Calculated properties

formula  space group  case  method  remark  result
Si3 Ti5  P6_3/mcm  one S atom captured by the Ti monovacancy, energetically preferred Ti site, 5 Ti in the coordination shell of S  r²SCAN  rough, from a coarse k-mesh  relaxation volume 7.5 Å³
monoclinic HfO2  P21/c  Sr on Hf's site next to interstitial F, in its lowest form at each charge  HSE  not checked against measurements  ΔV_rel (q = -3, E_F = E_V) 17.0 Å³; V_rel (q = -3, E_F = CBM) 16.9 Å³; strain derivative of the defect formation energy, dE_f/dε, for biaxial tension in the (001) plane, q = -3, E_F at the VBM -306 meV/%; rate of change of formation energy with axial tensile strain, stress applied along [100] only, charge -3, electron chemical potential at the valence band maximum -161 meV/%